We ran r2SCAN on Sn2VTaS6TeSe (P3m1) (+1.6% isotropic strain within the (0001) plane) (remark: doubtful: it includes the strain energy of another functional's geometry) and found that its energy difference ΔE with respect to the unstrained lattice is 12.40 meV per atom.

We ran rev-vdW-DF2 on Sn8C7Ge (P3m1) (+0.8% biaxial strain in the (0001) plane) (remark: doubtful) and found that its energy difference ΔE with respect to the unstrained lattice is 1.581 meV per atom.

We ran PBE on AlInScN3 (Imm2) (uniaxial [100] strain of -1%) and found that its energy difference ΔE with respect to the unstrained lattice is 1.333 meV per atom and its uniaxial stress (tension positive) is -3.723 GPa.

When Cr3Si-type PtNb3 (uniaxial [110] strain of +2%) is calculated with PET-OMat-S (machine-learned potential), the energy difference ΔE with respect to the unstrained lattice is 4.375 meV per atom and the uniaxial stress (tension positive) is 3.947 GPa.

We ran LDA on zinc-blende CdTe (F-43m) (uniaxial [111] strain of -4.5%) and found that its energy difference ΔE with respect to the unstrained lattice is 10.91 meV per atom and its uniaxial stress (tension positive) is -2.215 GPa.

We ran LDA on In3NAsSb (P3m1) (+0.8% isotropic strain within the (0001) plane) (remark: doubtful: it includes the strain energy of another functional's geometry) and found that its energy difference ΔE with respect to the unstrained lattice is 2.397 meV per atom.

When SrHf7 (Pmm2) (+0.75% biaxial strain in the (001) plane) is calculated with SevenNet-0 (machine-learned potential) (remark: doubtful: it relaxed to a cell whose proportions differ from the given one's by over 8%), the energy difference ΔE with respect to the unstrained lattice is 0.593 meV per atom and the mean in-plane stress σ∥ (positive = tensile) is 0.529 GPa.

We ran PBEsol on a free-standing 2D crystal of ScGe2SbS5 (+1.5% in-plane biaxial strain) and found that its energy difference ΔE with respect to the unstrained lattice is 3.592 meV per atom and its average in-plane stress (tensile positive) is 2.695 N/m.